Computed values

1. Ta2AuC (space group P63/mmc, hexagonal): r2SCAN interband imaginary permittivity ε″ at 3 eV 18, interband imaginary permittivity ε″ at 5 eV 9.1
2. CaPd4P2 (space group P42/mnm): r2SCAN interband imaginary permittivity ε″ at 3 eV 7.5, interband imaginary permittivity ε″ at 5 eV 5.7